TiO2 (space group Pbcn) by DFT-r2SCAN -> effective static dielectric constant seen by a point charge 304.5
Sc2Ir3Bi (space group P4/nmm) by DFT-r2SCAN -> G 33 GPa, Young's modulus (Y) 82 GPa
CaNd3Ru4O12 (space group Pm), V_O⁰, O-rich conditions by DFT-r2SCAN -> formation energy 4.11 eV
AgTi3Se6(0001) surface (space group P-31m) by DFT-r2SCAN -> specific surface energy 0.28 J/m²
TaPd12(321) surface (space group Im-3) by DFT-r2SCAN -> specific surface energy 1.71 J/m²
Pb4MgTi2WO12 (space group Pmm2) by DFT-r2SCAN -> enthalpy of formation -2.30 eV/atom
BiCuCl4 (space group P21/c) by DFT-HSE06 -> theoretical direct gap E_g^dir 3.19 eV, theoretical electronic band gap E_g with SOC included 2.26 eV
LaBi6RuO8(NO3)8 (space group Cm) by r2SCAN+rVV10 -> atomic volume 12.8 Å³/atom